First-principles data

Within PBEsol+SOC, UBN in Cmcm (remark: doubtful: it includes the strain energy of another functional's geometry) is found to have a formation energy of -1.18 eV per atom. A (101) film of Ti3RuZn2 (about 9 Å thick ({310} on the underlying cubic axes)) was studied in DFT (r2SCAN), where its electronic DOS in a window of about ±0.2 eV centered on the Fermi energy equals 0.800 states/eV per atom. Within MACE-MPA-0 (machine-learned potential), Pb$_3$Se$_2$S in Cmcm is found to have a bulk modulus B of 45 GPa. Ru$_3$V$_2$Zr in P4/mmm was studied in rev-vdW-DF2, where its electronic DOS in a window of about ±0.2 eV centered on the Fermi energy equals 0.972 states/eV per atom. Within PET-MAD-S 1.6 (machine-learned potential), a neutral H interstitial in Rb3As2 in C2/c (30-atom cell, As-rich) is found to have an E$_f$ of -0.30 eV. Within HSE06+D3(BJ), Ag$_2$AuS$_2$ in I4/mmm is found to have an electronic DOS in a window of about ±0.4 eV centered on the Fermi energy of 0.184 states/eV per atom. TaRu in C2/c was studied in SCAN, where its electronic DOS in a window of about ±0.4 eV centered on the Fermi energy equals 0.659 states/eV per atom. Within r²SCAN+SOC, MoZrN$_2$(010) surface in Pnma (4.5-Å-thick slab) is found to have an E$_{vac}$ − E$_F$ of 3.72 eV. Ga substituting for Sn in La9ScSn2 in P4/mmm (1 in 4) was studied in DFT (r2SCAN), where its a-axis lattice constant equals 5.043 Å, its c lattice constant equals 15.30 Å, its doped-site bond distance d$_{avg}$, averaged over the 12 nearest neighbours equals 3.535 Å and its atomic volume change ΔΩ/Ω$_0$ equals -1.025 %. Substitutional scandium on the niobium site (ScNb) (site 4 of 5) in NbTaC in P3m1 (x_Sc = 20%) was studied in DFT (r2SCAN), where its a-axis lattice constant equals 3.128 Å, its c lattice constant equals 25.09 Å, its doped-site bond distance d$_{avg}$, averaged over the 3 nearest neighbours equals 2.283 Å and its atomic volume change ΔΩ/Ω$_0$ equals 1.504 %. Mg$_6$YLa in P4/mmm was studied in SevenNet-0 (machine-learned potential), where its bulk modulus B equals 38 GPa. Ge$_3$Si(001) surface in P2$_1$/m (13.0-Å-thick slab passivated with hydrogen) was studied in SG4, where its electron affinity χ equals 3.76 eV.